Computed values

Formula & Symmetry & Case & Method & Result \\
\hline
monoclinic Ca$_4$O$_7$Te & P2$_1$ & (001) facet & r²SCAN & γ$_{surf}$ 0.96 J/m^2 \\
tetragonal ordered Cs$_{1.5}$Li$_{0.5}$Ge$_2$O$_5$ & P-42$_1$m & (101) facet & r²SCAN & γ$_{surf}$ 0.55 J/m^2 \\
orthorhombic Mn$_3$Os$_2$Si & Immm & (110) facet & r²SCAN & work function φ 3.93 eV \\
hexagonal NOsW$_2$ & P6$_3$/mmc & - & r²SCAN & G 224 GPa; E-modulus 564 GPa \\
rhombohedral KTe$_2$Y & R-3m & (10-11) facet & r²SCAN & γ$_{surf}$ 0.44 J/m^2 \\
monoclinic Se$_3$Ta & P2$_1$/m & - & r2SCAN+rVV10 & average volume per atom 21.7 Å^3/atom \\
orthorhombic Ba$_3$CCsF$_4$N$_5$ & Cmme & - & HSE06 & theoretical direct gap E$_g$^dir 4.00 eV \\
Nb2OsB2 & P4/mnc & (111) surface & r²SCAN & γ$_{surf}$ 3.06 J/m^2 \\
Ti4AgGa7Al4 & P-42m & (101) surface & r²SCAN & γ$_{surf}$ 1.38 J/m^2 \\
monoclinic V$_2$(OH)$_2$C & C2/m & - & r2SCAN+D4 & maximum on-site magnetic moment 1.19 μB; saturation magnetisation μ_0M_s 0.00 T; energy of the lowest non-ferromagnetic order relative to the ferromagnetic state -116 meV per magnetic atom \\
ScZr3C3N & R3m & - & r²SCAN & E$_{form}$ -1.23 eV/atom \\
Ni13OsZn6Ga4 & P1 & - & r²SCAN & E$_{form}$ -0.23 eV/atom \\